| Compound | Symmetry | System | Functional | Remark | Result |
|---|---|---|---|---|---|
| HgFeC4N4S4 | I-4 | - | vdW-DF-C09 | - | density of states within about 0.4 eV of the Fermi level 0.199 states/eV per atom; spin polarisation near the Fermi level -100 %; largest spin moment on one atom 3.467 μB |
| TiNi₃ | P2₁/m, No. 11 | - | DFT-r2SCAN | - | density of states within about 0.4 eV of the Fermi level 0.846 states/eV per atom; energy relative to the I4/mmm structure 0.68 meV/atom |
| Ge₂C | C222₁, No. 20 | - | DFT-PBEsol | - | density of states within about 0.4 eV of the Fermi level 0.091 states/eV per atom; shear modulus (Hill average) 82.59 GPa; Young's modulus (Hill average) 198.5 GPa; Poisson's ratio (Hill average) 0.202; longitudinal speed of sound in a polycrystal 6.006 km/s; transverse speed of sound in a polycrystal 3.671 km/s |
| V₂PdAuS₄ | P3̄m1, No. 164 | - | DFT-HSE06 | - | density of states within about 0.4 eV of the Fermi level 0.236 states/eV per atom |
| Ti4Mn2Rh4Au2Al3Ga | Fmm2 | +3% uniaxial strain along [010], other dimensions held | DFT-PBEsol | - | density of states within about 0.4 eV of the Fermi level 0.472 states/eV per atom; energy relative to the unstrained cell 11.46 meV/atom; uniaxial stress, positive in tension 8.413 GPa |
| Pb₄SO₇ | R3, No. 146 | - | DFT-r2SCAN | - | density of states within about 0.4 eV of the Fermi level 0.453 states/eV per atom |
| ScHf3C2Te2 | P3m1 | - | DFT-HSE06 | - | density of states within about 0.4 eV of the Fermi level 0.247 states/eV per atom |
| Rh₄CuZnGa₂ | P4/mmm, No. 123 | P4/mmm-type order, 100% pairs of dissimilar atoms | vdW-DF-cx | - | density of states within about 0.4 eV of the Fermi level 0.664 states/eV per atom |
| HfSbTe₄ | C2/m, No. 12 | C2/m-type order, 67% pairs of dissimilar atoms | r²SCAN+D3(BJ) | - | density of states within about 0.4 eV of the Fermi level 0.420 states/eV per atom |
| Y₂Pt | Pnma, No. 62 | - | DFT-PBEsol | - | density of states within about 0.4 eV of the Fermi level 0.925 states/eV per atom |
| FeCo₆Pt₇ | C2/m, No. 12 | +3% (001) biaxial strain | DFT-PBEsol | - | density of states within about 0.4 eV of the Fermi level 1.134 states/eV per atom; spin polarisation near the Fermi level -57.04 %; largest spin moment on one atom 2.976 μB; energy relative to the unstrained cell 25.58 meV/atom; mean in-plane stress, positive in tension 10.01 GPa |
| Ba₂MnSe₄ | Fmmm, No. 69 | - | DFT-PBEsol | not the ground state | density of states within about 0.4 eV of the Fermi level 0.611 states/eV per atom; largest spin moment on one atom 2.956 μB |
| CaSn2Cd3O6 | P4mm | - | PBEsol+D3(BJ) | - | density of states within about 0.4 eV of the Fermi level 0.148 states/eV per atom |
| Hf₄Mn₂Fe₃Co₃ | C2/m, No. 12 | - | DFT-HSE06 | - | density of states within about 0.4 eV of the Fermi level 0.329 states/eV per atom; spin polarisation near the Fermi level 14.76 %; largest spin moment on one atom 3.212 μB |
| TiCrNb₁₆ | C2/m, No. 12 | - | DFT-PBEsol | - | density of states within about 0.4 eV of the Fermi level 1.383 states/eV per atom |
| Co₂P | I4/mmm, No. 139 | - | DFT-HSE06 | doubtful | density of states within about 0.4 eV of the Fermi level 0.281 states/eV per atom |